SevenNet-0 (machine-learned potential) run on GaN8Sc7 [Pmm2, No. 25] (remark: without LO-TO splitting) finished: highest optical phonon frequency at Γ = 683 cm⁻¹
GGA-PBEsol run on La2Mn2O7 [Fd-3m, No. 227] (remark: without LO-TO splitting) finished: highest optical phonon frequency at Γ = 601 cm⁻¹